3C-silicon carbide (space group F-43m, #216), substitutional copper on the silicon site (Cu_Si), net spin moment: 2 μB for charge -1, 1 μB for charge -2 / DFT (r2SCAN) (remark: the spin is unsure) / mass-weighted atomic displacement between the relaxed -1 and -2 charge states: 0.75 amu^½ Å / maximum atomic displacement between charge states -1 and -2: 0.06 Å